compound; space group; theory; remark; TaNO–NbNO mixing energy (P21/c endmembers as reference) [meV/atom]
TaNb₃N₄O₄; P1; HSE; doubtful: it includes the strain energy of another functional's geometry; 0.147